* Zn$_4$Ta$_2$N (P3): r²SCAN net magnetization 0.00 μB/atom
* P$_4$S$_3$ (R3m): r2SCAN+rVV10 net magnetization 0.00 μB/atom
* Cu$_2$RhTi$_2$Ge$_2$Si$_2$ (P4/nmm): r²SCAN ρ 6.71 g/cm3, E$_{hull}$ (compound itself excluded from the hull) 145 meV per atom, crystal binding energy relative to isolated atoms 4.80 eV per atom, DOS at E$_F$ 0.34 per eV per atom
* CaCu5-type Ni$_5$Th: r²SCAN B$_0$ 173 GPa
* ordered In$_{0.4}$Al$_{0.6}$N (P2$_1$): r²SCAN net magnetization 0.00 μB/atom
* trigonal ErY₃Cu₄Ge₄ (P3m1): r2SCAN+rVV10 average volume per atom 18.6 A^3/atom
* Ca2NbMoO6 (P21/c), (112) surface: r²SCAN γ$_{surf}$ 1.45 J/m^2
* BeSn2N2 (Pmc21): r2SCAN+rVV10 ρ 6.02 g/cm3, E$_{hull}$ (compound itself excluded from the hull) 222 meV per atom, crystal binding energy relative to isolated atoms 4.29 eV per atom, DOS at E$_F$ 0.22 per eV per atom
* Zr$_3$Ca$_5$Ge$_7$TeO$_{28}$ (Pm): r²SCAN average volume per atom 11.0 A^3/atom
* NaCa2Se (R-3m): r²SCAN net magnetization 0.03 μB/atom
* Sc$_3$LaO$_6$ (Pcca), spin-unpolarized: r2SCAN+rVV10 ρ 4.64 g/cm3, crystal binding energy relative to isolated atoms 7.18 eV per atom
* Ag2HfGeO5 (Pnma): r²SCAN net magnetization 0.00 μB/atom
* InCuBi$_2$O$_6$ (P2$_1$/c): r2SCAN+rVV10 maximum on-site magnetic moment 0.96 Bohr magnetons, magnetisation μ$_{0M}$ 0.00 T, energy gain of the FM state over the most stable alternative spin configuration -11 meV per magnetic atom
* Au$_2$CmBr$_5$ (P-1): r2SCAN+rVV10 average volume per atom 30.8 A^3/atom
* Mg$_2$SbSe$_3$Br (P-3m1): diffusion Monte Carlo on cohesion (with LDA's fixed nodes) cohesive energy E$_{coh}$ from diffusion quantum Monte Carlo 3.02 eV per atom
* Nb$_2$ScSe (P4/nmm): r²SCAN net magnetization 0.00 μB/atom